First-principles data

CH₃C(O)CHC(CH₂)O surface species on a Ni₂Al₃(101̄1) slab with aluminum termination / rev-vdW-DF2 / shortest C–Al bond length between adsorbate and surface 2.04 angstrom / shortest O–Al bond length between adsorbate and surface 1.86 angstrom / maximum C-C bond length within the adsorbate 1.52 angstrom / r_max(C–O), adsorbate-internal bonds 1.51 angstrom